Simulation summary

PBEsol gives trigonal Ti₃NbAl₂N₂ in P3m1, #156 a heat of formation of -1.2 eV per atom. TM gives tetragonal BaInN in P4/nmm, #129 a heat of formation of -0.4 eV per atom. HSE06 gives Au2Pd2SnSb in R3m a heat of formation of -0.2 eV per atom. HSE06 predicts that rhombohedral Zr₂AlC in R3̄m, #166 has a heat of formation of -0.8 eV per atom. BLYP gives Mo4Ir3Rh in I4/mmm (remark: doubtful: it includes the strain energy of another functional's geometry) a heat of formation of -0.2 eV per atom. PBEsol gives PtCo3 in Pm-3m a heat of formation of 0.0 eV per atom. PBEsol predicts that cubic VRuAuZn in F4̄3m, #216 has a heat of formation of 0.0 eV per atom. SOGGA gives cubic Mo₃Ni in Pm3̄n, #223 a heat of formation of 0.0 eV per atom. r2SCAN gives CsRbHCl in R3m a heat of formation of -1.2 eV per atom. MACE-MPA-0 (machine-learned potential) predicts that gamma-TaNO has a heat of formation of -2.0 eV per atom. PET-OMat-S (machine-learned potential) predicts that CGeSi in C2/m has a heat of formation of 0.4 eV per atom. LDA predicts that tetragonal ZrNiSi₂ in P4/nmm, #129 has a heat of formation of -0.8 eV per atom. AM05 gives tetragonal Zr₂AgZn in P4/mmm, #123 a heat of formation of -0.2 eV per atom. PET-OMat-S (machine-learned potential) gives tetragonal Cd₃S₂Te in I4̄m2, #119 a heat of formation of -0.6 eV per atom. r2SCAN predicts that monoclinic La₄Ga₄SeS in C2/m, #12 has a heat of formation of -1.5 eV per atom. vdW-DF-cx gives TlInCl4Br2 in P1 a heat of formation of -1.1 eV per atom.